Calculated properties

When the SnGe$_{2}$Si(112) surface [I$\bar{4}$2d, No. 122] is calculated with PBEsol (remark: may be polar), the surface energy is 0.99 J/m². When the AlNiTa$_{4}$(112) surface [P4/nbm, No. 125] (nonmagnetic calculation) is calculated with r2SCAN, the surface energy is 2.74 J/m².